First-principles data

compound	symmetry	case	functional	remark	result
gaseous AlHBr	-	name: bromohydridoaluminium	G0W0@ωB97X-D3(BJ)//ωB97X-D3(BJ)	not checked against measurements	binding energy of occupied level 7 counted down from the HOMO, degenerate levels counted once 14.6 eV; binding energy of occupied level 8 counted down from the HOMO, degenerate levels counted once 23.9 eV
amorphous InGaO_x (In/Ga = 2/1)	-	O atom (neighbours Ga at 2.00 Å (which has 5 O), In at 2.03 Å (5 O), In at 2.22 Å (6 O); 2.71 Å from the defect) at an O vacancy (charge 0; the missing O was bonded to 2 In and 1 Ga; nearest metals In at 1.7 Å, Ga at 1.9 Å, In at 2.4 Å, In at 3.4 Å and In at 3.4 Å)	r2SCAN	not checked against measurements; a learned potential made the glass; it may ionize in a larger cell; with the core hole its sign may differ	initial-state O 1s core-level binding energy shift relative to the O average in the defect-free film -0.33 eV; O 1s binding energy shift in the initial-state approximation, relative to the same atom without the defect 0.42 eV
reaction RhCp(CO)2* → Rh(cyclo[CCHCHCHCH])(CO)2* + H* on Rh(100)	-	-	rev-vdW-DF2	-	transition-state C–H bond length for the bond being broken 1.54 Å; imaginary frequency of the transition state (magnitude, rigid slab) 762 1/cm; net charge on the adsorbate at the saddle point (Bader partitioning) -0.50 e; ΔE_ZPE‡ for the forward reaction -0.11 eV
diamond cubic Si	Fd-3m	Se on Si's site next to interstitial Ni, charge +1, spin 1/2, about Cs symmetry, nucleus: Si with 4 Si at 2.35 to 2.36 Å, 5.8 Å from the atom with the most spin, mean of 2 alike	HSE06	probably depends on the cell's size; the isotropic part lacks core polarization	smallest-magnitude principal value of the ²⁹Si hyperfine tensor -15.5 MHz; ²⁹Si A-tensor principal component of second-largest magnitude -15.6 MHz; ²⁹Si HF tensor principal value Aii (largest in magnitude) -17.0 MHz